| compound | space group | case | functional | surface energy per unit area [J/m2] |
|---|---|---|---|---|
| D022 VNi3 (101) | I4/mmm | terminated by a half layer of Ni over Ni and V | r2SCAN meta-GGA | 3.1 |
| SRO (0001) | R-3c | terminated by a half layer of Ru over SrO3 | r2SCAN meta-GGA | 1.4 |
| zinc orthoborate (100) | P-1 | terminated by a half layer of Zn2O4 over Zn | r2SCAN meta-GGA | 0.9 |
| glycine silver nitrate (100) | P21/c | terminated by H (out of CH2) over H, H, C, N, O, CH (out of CH2) and H | r²SCAN+rVV10 | 0.5 |